Computed values

rSCAN predicts that ZnHgSSe(11-20) surface in P3m1 (film thickness 6.1 Å) has a theoretical lowest direct band-gap energy E_dir of 1.873 eV. GGA-PBE gives V substituting for W in D019 WCo3 in P63/mmc (1 in 6) an energy of substitution of -0.4 eV. r2SCAN meta-GGA gives substitutional gallium on the silicon site (12-fold site) in Ti₅TaC₄Si₂ in P3m1 (doped with 16.7% gallium) a N(E) within ~0.4 eV of EF of 0.297 states/eV per atom. GGA-PBEsol predicts that the (001) surface of Au in Fm-3m (6.1 Å film) has a mean nearest-neighbour distance of 2.859 Å, a distance between the top and bottom atomic planes of the slab of 4.008 Å and a separation of the closest pair of atoms of 2.859 Å. r2SCAN+rVV10 predicts that cubic AlCs₃F₆(110) surface (film thickness 9.8 Å) has an electron affinity χ of 1.3 eV. GGA-PBE predicts that ordered Si₀.₅Ge₀.₅(001) surface in C2/c (hydrogen-terminated film, 11.1 Å thick) has an electron affinity χ of 3.7 eV. DFT-LDA gives InNi₄Sb(11-20) surface in P-6m2 (film thickness 4.2 Å) a work function φ of 4.8 eV. GGA-PBE predicts that In(111) surface in Im-3m (film thickness 6.6 Å) has a work function φ of 3.8 eV. In experiments on In (tetragonal, I4/mmm), the work function is 4.12 eV. PBE+D3(BJ) predicts that a neutral S-on-Se antisite (next to 3 W) in NbW3S5Se3 in Cm (24-atom cell) has an average nearest-neighbor outward relaxation at the defect site of -0.025 Å and a maximum change in position of a host atom of 0.036 Å. DFT-LDA gives a neutral cadmium-on-zinc antisite defect in ordered Cd₀.₂₅Zn₀.₇₅S in P-43m (32-site supercell, all Δμ = 0 relative to the elemental phases) (remark: doubtful: it includes the strain energy of another functional's geometry) a formation energy of 0.1 eV. GGA-PBE gives the (010) surface of ScGaAlN3 in Imm2 (4.4 Å film) a γ_surf of 0.9 J/m2. GGA-PBE predicts that ordered Zr₀.₅Ti₀.₅Si₂(110) surface in F222 (film thickness 8.5 Å) has a N(E) within ~0.2 eV of EF of 0.598 states/eV per atom.